{"compound": "adsorbate-free Ru (0001) facet", "system": "C atom (bonded to 2 H, N and C; C-N 1.45 Å, C-C 1.53 Å) of intact adsorbed Zr(NEtMe)4, adsorbed at an areal density of 0.63/nm²", "method": "r²SCAN ΔSCF on r²SCAN+rVV10 geometries", "remark": "not checked against measurements; the hole is probably overscreened in this small cell; a charge-transfer final state, so the main line may lie higher", "core-level C 1s binding-energy shift (relative to C bonded to 2 H, N and C in gaseous Zr(NEtMe)4, after adding the adsorbate-free surface's work function) [eV]": 0.36, "final-state (screening) part of the C 1s shift (relative to C bonded to 2 H, N and C in gaseous Zr(NEtMe)4, after adding the adsorbate-free surface's work function) [eV]": -1.37}
{"compound": "α-cristobalite SiO₂(101) slab with single (Q3) silanols at a coverage of 4.9 nm⁻²", "system": "C atom (in a molecule with no bond to the surface; bonded to 3 H and C; one of 3 alike) of intact adsorbed (2,4-dimethylpentadienyl)(ethylcyclopentadienyl)ruthenium, adsorbed at an areal density of 0.61/nm²", "method": "r²SCAN ΔSCF on r²SCAN+rVV10 geometries", "remark": "not checked against measurements", "core-level C 1s binding-energy shift (relative to C bonded to 3 H and C in gaseous Ru(EtCp)(dmpd), C-C 1.50 Å) [eV]": -0.05, "initial-state part of the C 1s shift (relative to C bonded to 3 H and C in gaseous Ru(EtCp)(dmpd), C-C 1.50 Å) [eV]": 0.61, "final-state (screening) part of the C 1s shift (relative to C bonded to 3 H and C in gaseous Ru(EtCp)(dmpd), C-C 1.50 Å) [eV]": -0.66}